Computed values

At the r²SCAN level, Zn<sub>2</sub>CdTeO<sub>6</sub> in R3 shows a density of 6.87 g/cm³, an energy above competing phases of 66 meV/atom and a cohesive energy of 3.69 eV/atom.
According to r2SCAN+rVV10, Te<sub>3</sub>O<sub>5</sub>F<sub>2</sub> in P2<sub>1</sub> has a density of 5.75 g/cm³, an energy above competing phases of 31 meV/atom and a cohesive energy of 3.76 eV/atom.